DFT results

- polar Pca2₁ phase of Hf0.5Zr0.5O2 with 6.25 cat.% Y and compensating vacancies on 1.56% of O sites, biaxially strained (-1%) (001) film, single Hf15Zr15Y2O63 SQS, coherent polarization reversal through the tetragonal structure: PBEsol (remark: the same calculation in r2SCAN+rVV10 missed its lab check; real films switch at far lower fields) intrinsic Ec from the steepest slope of the path (forward) 10.0 MV/cm, backward-switching intrinsic Ec, from the steepest gradient of the energy–polarization path 7.3 MV/cm
- polar orthorhombic ZrO2 containing Ge on 6.25% of the cation sites in a planar arrangement, adjacent cation planes normal to the b axis being filled in turn, polarization flipped uniformly in a stress-free Zr30Ge2O64 cell, Pbcm route with oxygen moving to the other side of the cation planes: r2SCAN (remark: the same calculation in r2SCAN+rVV10 missed its lab check; real films switch at far lower fields) intrinsic Ec from the steepest slope of the path (forward) 17.7 MV/cm, backward-switching intrinsic Ec, from the steepest gradient of the energy–polarization path 18.8 MV/cm
- wurtzite Al0.67Sc0.33N alloyed with Ga at 16.7% of the cation sites, ε = +3% (biaxial), (0001) film, Al24Sc16Ga8N48 SQS supercell, collective wurtzite-to-wurtzite inversion via the layered-hexagonal geometry: LDA (remark: the same calculation in r2SCAN+rVV10 missed its lab check; real films switch at far lower fields) intrinsic Ec from the steepest slope of the path (forward) 9.5 MV/cm, backward-switching intrinsic Ec, from the steepest gradient of the energy–polarization path 9.2 MV/cm
- wurtzite Al0.67Sc0.33N alloyed with Ga at 50% of the cation sites, stress-free, one Ga24Sc16Al8N48 SQS, homogeneous ferroelectric reversal along the path through the layered-hexagonal nonpolar reference: r2SCAN+rVV10 (remark: this method missed its lab check; real films switch at far lower fields) intrinsic Ec from the steepest slope of the path (forward) 18.9 MV/cm, backward-switching intrinsic Ec, from the steepest gradient of the energy–polarization path 19.0 MV/cm
- polar orthorhombic (Pca21) ZrO2 with Lu on 6.25% of the cation sites and Nb on 6.25% of the cation sites, stress-free, one quasi-random Zr28Lu2Nb2O64 cell, uniform polarization reversal through the tetragonal structure: LDA (remark: the same calculation in r2SCAN+rVV10 missed its lab check; real films switch at far lower fields) intrinsic Ec from the steepest slope of the path (forward) 10.2 MV/cm, backward-switching intrinsic Ec, from the steepest gradient of the energy–polarization path 10.5 MV/cm
- polar orthorhombic (Pca21) ZrO2 with Mg on 3.12% of the cation sites and compensating vacancies on 1.56% of the O sites, stress-free, one quasi-random Zr31MgO63 cell, uniform polarization reversal through the tetragonal structure: PBEsol (remark: the same calculation in r2SCAN+rVV10 missed its lab check; real films switch at far lower fields) intrinsic Ec from the steepest slope of the path (forward) 8.6 MV/cm, backward-switching intrinsic Ec, from the steepest gradient of the energy–polarization path 7.1 MV/cm
- wurtzite AlN alloyed with Sc at 8.33% of the cation sites, ε = 0% (biaxial), (0001) film, Al44Sc4N48 SQS supercell, collective wurtzite-to-wurtzite inversion via the layered-hexagonal geometry: r2SCAN+rVV10 (remark: this method missed its lab check; real films switch at far lower fields) intrinsic Ec from the steepest slope of the path (forward) 35.2 MV/cm, backward-switching intrinsic Ec, from the steepest gradient of the energy–polarization path 35.2 MV/cm
- polar orthorhombic (Pca21) HfO2 with V on 6.25% of the cation sites and N on 3.12% of the anion sites, stress-free, one quasi-random Hf30V2O62N2 cell, uniform polarization reversal with the polar and spacer layers swapping roles: r2SCAN+rVV10 (remark: this method missed its lab check; real films switch at far lower fields) intrinsic Ec from the steepest slope of the path (forward) 11.5 MV/cm, backward-switching intrinsic Ec, from the steepest gradient of the energy–polarization path 9.8 MV/cm
- polar Pca2₁ phase of ZrO2 with 6.25 cat.% Ga and compensating vacancies on 1.56% of O sites, at zero stress, one Zr30Ga2O63 SQS realization, spatially uniform switching, roles of polar and spacer layers exchanged: PBEsol (remark: the same calculation in r2SCAN+rVV10 missed its lab check; real films switch at far lower fields) intrinsic Ec from the steepest slope of the path (forward) 6.2 MV/cm, backward-switching intrinsic Ec, from the steepest gradient of the energy–polarization path 3.5 MV/cm
- cation-codoped polar orthorhombic HfO2 containing Lu (6.25% of cation sites) and Ta (6.25% of cation sites), zero stress, single Hf28Lu2Ta2O64 SQS, homogeneous polarization switching via Pbcm, O ions crossing the cation planes: PBEsol (remark: the same calculation in r2SCAN+rVV10 missed its lab check; real films switch at far lower fields) intrinsic Ec from the steepest slope of the path (forward) 18.2 MV/cm, backward-switching intrinsic Ec, from the steepest gradient of the energy–polarization path 18.4 MV/cm
- wurtzite Al0.83Sc0.17N with In on 16.7% of the cation sites, stress-free, one quasi-random Al32Sc8In8N48 cell, uniform polarization reversal through the layered hexagonal structure: LDA (remark: the same calculation in r2SCAN+rVV10 missed its lab check; real films switch at far lower fields) intrinsic Ec from the steepest slope of the path (forward) 22.6 MV/cm, backward-switching intrinsic Ec, from the steepest gradient of the energy–polarization path 22.8 MV/cm
- polar orthorhombic Hf0.5Zr0.5O2 (space group 29) with a cation-site Ti fraction of 6.25%, zero stress, single Hf15Zr15Ti2O64 SQS, homogeneous polarization switching via Pbcm, O ions crossing the cation planes: PBEsol (remark: the same calculation in r2SCAN+rVV10 missed its lab check; real films switch at far lower fields) intrinsic Ec from the steepest slope of the path (forward) 15.1 MV/cm, backward-switching intrinsic Ec, from the steepest gradient of the energy–polarization path 15.2 MV/cm
- wurtzite Al0.75Sc0.25N alloyed with Ga at 8.33% of the cation sites, ε = -2% (biaxial), (0001) film, Al32Sc12Ga4N48 SQS supercell, collective wurtzite-to-wurtzite inversion via the layered-hexagonal geometry: PBEsol (remark: the same calculation in r2SCAN+rVV10 missed its lab check; real films switch at far lower fields) intrinsic Ec from the steepest slope of the path (forward) 33.5 MV/cm, backward-switching intrinsic Ec, from the steepest gradient of the energy–polarization path 33.0 MV/cm
- wurtzite GaN alloyed with Sc at 66.7% of the cation sites, stress-free, one Sc32Ga16N48 SQS, homogeneous ferroelectric reversal along the path through the layered-hexagonal nonpolar reference: r2SCAN (remark: the same calculation in r2SCAN+rVV10 missed its lab check; real films switch at far lower fields) intrinsic Ec from the steepest slope of the path (forward) 3.0 MV/cm, backward-switching intrinsic Ec, from the steepest gradient of the energy–polarization path 2.6 MV/cm
- wurtzite Al0.75Sc0.25N with Y on 16.7% of the cation sites, (0001) film at -3% biaxial strain, one quasi-random Al28Sc12Y8N48 cell, uniform polarization reversal through the layered hexagonal structure: r2SCAN (remark: the same calculation in r2SCAN+rVV10 missed its lab check; real films switch at far lower fields) intrinsic Ec from the steepest slope of the path (forward) 38.8 MV/cm, backward-switching intrinsic Ec, from the steepest gradient of the energy–polarization path 38.2 MV/cm
- polar Pca2₁ phase of ZrO2 with 6.25 cat.% Sc and compensating vacancies on 1.56% of O sites, (111)-oriented film at +1% epitaxial strain, biaxial, one Zr30Sc2O63 special quasirandom structure, uniform switching in which polar layers become spacers and vice versa: r2SCAN+rVV10 (remark: this method missed its lab check; real films switch at far lower fields) intrinsic Ec from the steepest slope of the path (forward) 7.5 MV/cm, backward-switching intrinsic Ec, from the steepest gradient of the energy–polarization path 6.5 MV/cm
- wurtzite AlN alloyed with Sc at 33.3% of the cation sites, ε = +2% (biaxial), (0001) film, Al32Sc16N48 SQS supercell, collective wurtzite-to-wurtzite inversion via the layered-hexagonal geometry: PBEsol (remark: the same calculation in r2SCAN+rVV10 missed its lab check; real films switch at far lower fields) intrinsic Ec from the steepest slope of the path (forward) 10.0 MV/cm, backward-switching intrinsic Ec, from the steepest gradient of the energy–polarization path 9.9 MV/cm
- wurtzite AlN with Zn on 8.33% of the cation sites and Si on 8.33% of the cation sites, (0001) film at 0% biaxial strain, one quasi-random Al40Zn4Si4N48 cell, uniform polarization reversal through the layered hexagonal structure: PBEsol (remark: the same calculation in r2SCAN+rVV10 missed its lab check; real films switch at far lower fields) intrinsic Ec from the steepest slope of the path (forward) 35.8 MV/cm, backward-switching intrinsic Ec, from the steepest gradient of the energy–polarization path 36.4 MV/cm
- wurtzite Al0.75Sc0.25N alloyed with B at 8.33% of the cation sites, ε = +2% (biaxial), (0001) film, Al32Sc12B4N48 SQS supercell, collective wurtzite-to-wurtzite inversion via the layered-hexagonal geometry: LDA (remark: the same calculation in r2SCAN+rVV10 missed its lab check; real films switch at far lower fields) intrinsic Ec from the steepest slope of the path (forward) 12.4 MV/cm, backward-switching intrinsic Ec, from the steepest gradient of the energy–polarization path 14.5 MV/cm
- Zr-doped o-HfO2 (Pca2₁) at 25% of the cation sites, with the dopants layered in successive adjacent cation planes perpendicular to a, zero stress, Hf24Zr8O64 supercell, homogeneous switching with the polar and spacer layers exchanging roles: PBEsol (remark: the same calculation in r2SCAN+rVV10 missed its lab check; another path to the same state is lower; real films switch at far lower fields) intrinsic Ec from the steepest slope of the path (forward) 16.8 MV/cm, backward-switching intrinsic Ec, from the steepest gradient of the energy–polarization path 16.8 MV/cm
- cation-codoped polar orthorhombic ZrO2 containing In (3.12% of cation sites) and Nb (3.12% of cation sites), zero pressure, single Zr30InNbO64 SQS realization, uniform (no nucleation or domain walls) switching through the tetragonal phase: PBEsol (remark: the same calculation in r2SCAN+rVV10 missed its lab check; real films switch at far lower fields) intrinsic Ec from the steepest slope of the path (forward) 10.1 MV/cm, backward-switching intrinsic Ec, from the steepest gradient of the energy–polarization path 10.3 MV/cm
- wurtzite Ga0.75Sc0.25N alloyed with B at 12.5% of the cation sites, stress-free, one Ga30Sc12B6N48 SQS, homogeneous ferroelectric reversal along the path through the layered-hexagonal nonpolar reference: PBEsol (remark: the same calculation in r2SCAN+rVV10 missed its lab check; real films switch at far lower fields) intrinsic Ec from the steepest slope of the path (forward) 24.0 MV/cm, backward-switching intrinsic Ec, from the steepest gradient of the energy–polarization path 24.4 MV/cm
- polar orthorhombic Hf0.5Zr0.5O2 (space group 29) with a cation-site Ti fraction of 6.25%, ε = -2% (biaxial), (111) film, Hf15Zr15Ti2O64 SQS supercell, uniform P reversal, oxygen moving across the cation planes via a Pbcm structure: LDA (remark: the same calculation in r2SCAN+rVV10 missed its lab check; real films switch at far lower fields) intrinsic Ec from the steepest slope of the path (forward) 15.4 MV/cm, backward-switching intrinsic Ec, from the steepest gradient of the energy–polarization path 15.0 MV/cm
- polar Pca2₁ phase of HfO2 with 3.12 cat.% Mg and compensating vacancies on 1.56% of O sites, (001)-oriented film at -3% epitaxial strain, biaxial, one Hf31MgO63 special quasirandom structure, uniform switching in which polar layers become spacers and vice versa: LDA (remark: the same calculation in r2SCAN+rVV10 missed its lab check; real films switch at far lower fields) intrinsic Ec from the steepest slope of the path (forward) 15.7 MV/cm, backward-switching intrinsic Ec, from the steepest gradient of the energy–polarization path 14.5 MV/cm